* Ca2NiN2 (space group C2/m): DFT (LDA) (remark: doubtful: it includes the strain energy of another functional's geometry) formation energy -0.9 eV per atom